Within rev-vdW-DF2, HI adsorbed on the Mo (110) facet (remark: some starts fell apart, so it may be short-lived) is found to have a zero-point energy change on adsorption of 0.02 eV, a net Bader charge on the adsorbate of -0.10 e, a work function change on adsorption (one adsorbate per 1.12 nm²) of -0.45 eV and a highest harmonic wavenumber of the adsorbate of 1558 cm-1.